DFT results

an N dangling bond (backed by two Si) with added H near the interface of Si2N2O on Si(001), 4.6 Å into the amorphous Si2N2O from interface 1 / DFT (r2SCAN) (remark: one site in one model; a lower structure may be missing; not checked against measurements) / binding energy (positive if bound) relative to interstitial H 4.5 Å into the amorphous Si2N2O (Fermi level at the VBM of Si): 0.72 eV / binding energy (positive if bound) relative to interstitial H 4.5 Å into the amorphous Si2N2O (Fermi level at mid-gap of Si): 0.72 eV / binding energy (positive if bound) relative to interstitial H 4.5 Å into the amorphous Si2N2O (Fermi level at the CBM of Si): 0.72 eV
EtOH adsorbed on fluorinated rutile TiO2(110), with 5.2 terminal F and 5.2 bridging F per nm², molecularly adsorbed at 0.87 per nm² / r²SCAN+rVV10 (remark: not checked against measurements; depends on the slab's thickness; the surface is metastable, as it has a lower form) / E$_{ads}$ (negative for stable adsorption): -0.68 eV